1. Si$_{32}$Mg$_{5.2}$O$_{50.3}$N$_{12.6}$ glass: r²SCAN+rVV10 (remark: a learned potential made the glass) specific mass 2.57 g/cm^3
2. glassy cobalt-niobium-boron (65 at.% Co, 6 at.% Nb and 29 at.% B): r²SCAN (remark: a learned potential made the glass) specific mass 8.15 g/cm^3
3. amorphous Si10Te90 oxide: r²SCAN+rVV10 (remark: a learned potential made the glass) specific mass 5.38 g/cm^3
4. amorphous Ge27Sb25S24Se24: r²SCAN+rVV10 (remark: a learned potential made the glass) specific mass 4.55 g/cm^3
5. (Ti$_{0.7}$Te$_{0.3}$)O$_2$ glass: r²SCAN+rVV10 (remark: a learned potential made the glass) gravimetric density 4.482 g/cm^3, elastic modulus (E) 79.173 GPa, mean cationic coordination number ⟨CN⟩ 5.065, avg. bond length 1.935 angstrom, formation energy -2.623 eV per atom
6. amorphous Si39Zr31Ta30 oxide: r²SCAN+rVV10 (remark: a learned potential made the glass) specific mass 4.85 g/cm^3
7. Al-Si-B-Zr-O glass (cation ratio Al:Si:B:Zr = 48:24:19:9): r²SCAN+rVV10 (remark: a learned potential made the glass) gravimetric density 2.882 g/cm^3, elastic modulus (E) 95.838 GPa, mean cationic coordination number ⟨CN⟩ 4.190, avg. bond length 1.742 angstrom, formation energy -3.033 eV per atom
8. Hf-Ti-Y-O glass (cation ratio Hf:Ti:Y = 55:30:15): r²SCAN+rVV10 (remark: a learned potential made the glass) specific mass 7.28 g/cm^3
9. Sr-doped Al$_2$O$_3$ glass (5 cation % Sr): r²SCAN+rVV10 (remark: a learned potential made the glass) specific mass 3.32 g/cm^3
10. Hf$_{23.5}$Sc$_{11.7}$Al$_{3.9}$O$_{42}$N$_{18.9}$ glass: r²SCAN+rVV10 (remark: a learned potential made the glass) specific mass 7.66 g/cm^3
11. amorphous Si32Te68: r²SCAN+rVV10 (remark: a learned potential made the glass) gravimetric density 4.453 g/cm^3, elastic modulus (E) 18.204 GPa, average atomic coordination 2.653, avg. bond length 2.550 angstrom, formation energy 0.023 eV per atom
12. Ga-doped SnO$_2$ glass (24 cation % Ga): r²SCAN+rVV10 (remark: a learned potential made the glass) specific mass 6.35 g/cm^3
13. Si-Y-Mg-La-O glass (cation ratio Si:Y:Mg:La = 44:34:12:10): a learned potential specific mass 3.952 g/cm^3, number density of atoms 73.651 atoms/nm³, mean cationic coordination number 5.349
14. Mg/Zn-doped SnO$_2$ glass (16 cation % Mg and 7 cation % Zn): r²SCAN+rVV10 (remark: a learned potential made the glass) gravimetric density 6.118 g/cm^3, elastic modulus (E) 124.007 GPa, mean cationic coordination number ⟨CN⟩ 5.642, avg. bond length 2.064 angstrom, formation energy -1.872 eV per atom
15. gallium-silicon-arsenic-tellurium-selenium glass (8 at.% Ga, 5 at.% Si, 47 at.% As, 8 at.% Te and 32 at.% Se): a learned potential specific mass 4.448 g/cm^3, number density of atoms 34.486 atoms/nm³, average coordination number Z 2.796
16. arsenic-tellurium-selenium glass (30 at.% As, 11 at.% Te and 59 at.% Se): r²SCAN+rVV10 (remark: a learned potential made the glass) gravimetric density 4.551 g/cm^3, elastic modulus (E) 15.073 GPa, average atomic coordination 2.333, avg. bond length 2.459 angstrom, formation energy 0.002 eV per atom
17. La-doped SiO$_2$ glass (7 cation % La): r²SCAN+rVV10 (remark: a learned potential made the glass; the cells have voids) specific mass 2.48 g/cm^3
18. Hf-Ta-Al-O glass (cation ratio Hf:Ta:Al = 59:22:19): r²SCAN+rVV10 (remark: a learned potential made the glass) specific mass 8.29 g/cm^3
19. amorphous In61Zn28Sn11 oxide: r²SCAN+rVV10 (remark: a learned potential made the glass) specific mass 6.60 g/cm^3
20. amorphous Zn75In25 oxide: r²SCAN+rVV10 (remark: a learned potential made the glass) gravimetric density 5.979 g/cm^3, elastic modulus (E) 98.736 GPa, mean cationic coordination number ⟨CN⟩ 4.448, avg. bond length 2.035 angstrom, formation energy -1.598 eV per atom
21. La$_{25.2}$Si$_{13.6}$O$_{53.9}$N$_{7.3}$ glass: a learned potential specific mass 5.261 g/cm^3, number density of atoms 65.367 atoms/nm³, mean cationic coordination number 6.021
22. Si$_{31.1}$Ca$_{8.3}$O$_{41.3}$N$_{19.4}$ glass: r²SCAN+rVV10 (remark: a learned potential made the glass) gravimetric density 2.758 g/cm^3, elastic modulus (E) 110.429 GPa, mean cationic coordination number ⟨CN⟩ 4.465, avg. bond length 1.905 angstrom, formation energy -2.409 eV per atom
23. amorphous Fe72B22Ge6: r²SCAN (remark: a learned potential made the glass) gravimetric density 7.353 g/cm^3, average atomic coordination 12.015, avg. bond length 2.468 angstrom, formation energy 0.015 eV per atom
24. Sn-Ga-Ge-O glass (cation ratio Sn:Ga:Ge = 73:18:9): r²SCAN+rVV10 (remark: a learned potential made the glass) gravimetric density 6.231 g/cm^3, elastic modulus (E) 114.158 GPa, mean cationic coordination number ⟨CN⟩ 5.591, avg. bond length 2.025 angstrom, formation energy -1.756 eV per atom
25. amorphous Fe70P22Nb8: r²SCAN (remark: a learned potential made the glass) gravimetric density 7.193 g/cm^3, average atomic coordination 12.147, avg. bond length 2.598 angstrom, formation energy -0.176 eV per atom
26. Si-Mg-Ge-O glass (cation ratio Si:Mg:Ge = 66:20:14): r²SCAN+rVV10 (remark: a learned potential made the glass; the cells have voids) specific mass 2.63 g/cm^3
27. Zn-Ga-Sn-In-O glass (cation ratio Zn:Ga:Sn:In = 57:22:12:9): r²SCAN+rVV10 (remark: a learned potential made the glass) gravimetric density 5.903 g/cm^3, elastic modulus (E) 110.006 GPa, mean cationic coordination number ⟨CN⟩ 4.658, avg. bond length 2.002 angstrom, formation energy -1.727 eV per atom
28. arsenic-selenium-sulfur glass (5 at.% As, 51 at.% Se and 44 at.% S): r²SCAN+rVV10 (remark: a learned potential made the glass) specific mass 3.31 g/cm^3
29. Si$_{23.8}$Al$_{17.2}$O$_{30.1}$N$_{28.9}$ glass: r²SCAN+rVV10 (remark: a learned potential made the glass) gravimetric density 2.928 g/cm^3, elastic modulus (E) 169.900 GPa, mean cationic coordination number ⟨CN⟩ 4.098, avg. bond length 1.759 angstrom, formation energy -2.044 eV per atom
30. Al-doped SiO$_2$ glass (6 cation % Al): r²SCAN+rVV10 (remark: a learned potential made the glass; the cells have voids) specific mass 2.23 g/cm^3
31. Ti-Nb-Si-O glass (cation ratio Ti:Nb:Si = 74:20:6): r²SCAN+rVV10 (remark: a learned potential made the glass) specific mass 4.00 g/cm^3
32. amorphous La76Zr24 oxide: r²SCAN+rVV10 (remark: a learned potential made the glass) gravimetric density 6.030 g/cm^3, elastic modulus (E) 85.928 GPa, mean cationic coordination number ⟨CN⟩ 6.460, avg. bond length 2.393 angstrom, formation energy -3.691 eV per atom